| Crystal | Case | Method | net Bader charge on F in the ground state [e] |
|---|---|---|---|
| GaN | P_N-F_N associate, charge 0, atom: F with 3 Ga at 1.91 to 2.46 Å, part of the defect | r²SCAN | -0.83 |